formula, method, remark, bond dissociation energy at 0 K [eV]
gas-phase dissociation Si(NH2)(OMe) → Si(OMe) + NH2, CCSD(T)//ωB97X-D3(BJ), not checked against measurements, 4.44